Within phonons at Γ and the response to a field (r2SCAN+rVV10), Cd2ZnSe2S (Cmc2_1, #36) is found to have a static permittivity, as AMSET was given it of 9.4 and a polar phonon's effective energy of 29 meV.